Calculated properties

Sc3GaO6 in R-3 by HSE -> mean atomic volume 11 A^3/atom
Na4Li3Ag2Mg3Te8 in P1, (010) surface plane by r²SCAN -> surface formation energy 0.3 J/m²
Mn2Co8Ir10B in R3m by r²SCAN -> total magnetic moment per atom 0.0 μB/atom
NbCo6Sn3 in P63/m by r2SCAN, with faces that a learned potential relaxed and DFT didn't -> formation energy of a 5 nm nanoparticle from MLIP-relaxed slabs (no DFT relaxation) 0.334 eV atom⁻¹
SrThB4C2 in R-3m by r²SCAN -> total magnetic moment per atom 0.0 μB/atom
pyrite-type palladium diantimonide by r²SCAN -> heat of formation -0.3 eV atom⁻¹
ScGe2 in Cmcm, (041) surface by r²SCAN -> work function Φ 4.5 eV
PdPt2Au2 in Pmmn by r²SCAN (remark: the magnetic order is undecided) -> largest atom-resolved magnetic moment 0.14 Bohr magnetons, μ0M 0.04 T, magnitude of the spin polarization at the Fermi level 1 %, energy advantage of parallel spin alignment over the best alternative arrangement 0.0 meV per magnetic atom